Simulation summary

TaP (space group No. 109), freestanding 0.57 nm thick membrane with (001) surface orientation, made, asymmetric slab of 4 atomic layers, ordered O adlayer (9 atoms/nm²) on the Ta-terminated top surface, 300 K, transport along the higher-conductivity in-plane <100> direction by r2SCAN (remark: not checked against measurements; for the clean film: magnetic here, unlike the bulk, perhaps spuriously; for the clean film: functionals differ widely on its moments) → ballistic conductance ratio G/G_clean (same crystallographic direction) 1.35